Computed values

compound, space group, system, method, result
Mn2Bi3, -, "(0001)-oriented film, about 9 Å thick", HSE03, WF 3.82 eV
BaHf4S8, R-3m, "neutral S vacancy (site 1 of 2), 26-atom cell", HSE06, average DOS within approximately ±0.4 eV of the Fermi level 0.334 states/eV per atom